Simulation summary

| Compound | System | Theory | Remark | Zinc-67 quadrupolar coupling C_Q [MHz] |
|---|---|---|---|---|
| low-density amorphous InGaZnO4 (4.75 g/cm³) | Zn atom (bonded to 4 O at 1.96 to 2.10 Å), defect-free, melt-quenched sample 2 | HSE06 on r2SCAN geometries | such values missed their lab check; a learned potential made the glass | -18.8 |
| amorphous In-Zn oxide (In:Zn = 1:5) | Zn atom (bonded to 4 O at 1.91 to 2.14 Å), defect-free, quenched sample 1 | r2SCAN with semicore states | such values missed their lab check; a learned potential made the glass | 23.8 |
| a-InGaZnO (In:Ga:Zn = 1:3:6) | Zn atom (bonded to 4 O; 3.31 Å from the defect) at interstitial H (charge -1; as H on metal; nearest metals Zn at 1.7 Å, Zn at 1.7 Å, Zn at 2.9 Å, Ga at 3.0 Å and Zn at 3.3 Å) | LAK on r2SCAN geometries | such values missed their lab check; a learned potential made the glass; usually not the lowest form at this charge; includes a lasting rearrangement of the glass | 27.8 |